First-principles data

Q: What does GFN1-xTB (tight binding) give for 4H-silicon carbide (ε_biax = +4.5% in the (0001) plane, all other strains zero)?
A: The total energy per atom referenced to zero strain is 67.37 meV per atom and the mean biaxial stress (tension positive) is 19.26 GPa.